According to r²SCAN+rVV10, the band of the bend of SiH bonded to two Cl and Ge (the lower in wavenumber of 2 such; one mode per cell) at the reacting site after the step SiH2Cl2(g) → SiHCl2* + H* (at neighbouring atoms of two dimers in one row (bare Ge and bare Ge)) on clean Si(001)-2×1 (2.4 nm² cell) (remark: not checked against measurements; this method's intensities are noisy on Si and Ge, and weak ones by twofold or more; the product may have lower forms) has an integrated IR absorption intensity per cell, polarised along the surface normal of 63 km/mol. At the PBEsol level, the band of the Si-O stretch of OH bonded to Si (mixed with the motion of the slab's own bonds; one mode per cell) at the reacting site after the step O-H* + (O)2HfCl2* → (O)3HfCl* + HCl (earlier: HfCl4 binds at O-H and loses Cl as HCl, then the grafted group loses Cl as HCl to another O-H) on amorphous SiO₂ surface with 4.1 OH groups per nm² (1.5 nm² cell) (remark: not checked against measurements; one small patch, and a learned potential made the glass; the product may have lower forms) shows an integrated IR absorption intensity per cell, polarised along the surface normal of 24 km/mol. According to r²SCAN+rVV10, the band of the rock of NH2 bonded to Al (the higher in wavenumber of 2 such; one mode per cell) at the reacting site after the step N-H* + Hf(NMe2)4 → N-Hf(NMe2)3* + HNMe2 on AlN(10-10), with one NH2 on each top Al and one H on each top N (0.9 nm² cell) (remark: not checked against measurements; noisy force constants; the product may have lower forms; less sure, as it couples to atoms that were held) has an integrated IR absorption intensity per cell, polarised along the surface normal of 0.6 km/mol. At the PBEsol level, the band of the antisymmetric C-H stretch of CH3 bonded to Si (6 modes per cell) at the reacting site after the step Si-H* + SiMe3(NMe2) → Si-SiMe3* + HNMe2 on 4H-SiC(0001):H (1 H per top Si) (1.0 nm² cell) (remark: not checked against measurements; the product may have lower forms) shows an integrated IR absorption intensity per cell, polarised along the surface normal of 9.3 km/mol.